Calculations on CoPSe (space group P2_13) with DD-r2SCANH yield a theoretical widest band gap in the vicinity of the Fermi level of 1.389 eV and a theoretical energy gap between occupied and unoccupied states of 1.389 eV.
In the lab, undoped InGaO3 (β-Ga2O3 type, C2/m) shows a band gap of 3.3 eV (approximate). Calculations on Se substituting for O (4-fold site) in hexagonal InGaO3 (space group P63/mmc) (1 in 18) with DD-r2SCANH yield a theoretical widest band gap in the vicinity of the Fermi level of 3.264 eV and a theoretical energy gap between occupied and unoccupied states of 3.264 eV.
Calculations on Te-site Sb (Sb_Te) (next to 1 Ag and 2 In) in AgAlIn4Te8 (space group P-42m) (1 in every 16 substituted) with DFT-HSE06 (remark: doubtful: a missing or small moment may come from starting with too little spin, or none) yield a theoretical widest band gap in the vicinity of the Fermi level of 0.466 eV, a theoretical energy gap between occupied and unoccupied states of 0.000 eV, a total spin magnetic moment of the cell of 0.000 μB and a maximum spin magnetic moment on a single atom of 0.000 μB.
With DFT-HSE06, we obtain for Mn-site Ag (Ag_Mn) in HMnNiO3 (space group Cmc2_1) (1 in every 4 substituted) a theoretical widest band gap in the vicinity of the Fermi level of 2.042 eV, a theoretical energy gap between occupied and unoccupied states of 2.042 eV, a total spin magnetic moment of the cell of 4 μB and a maximum spin magnetic moment on a single atom of 3.443 μB.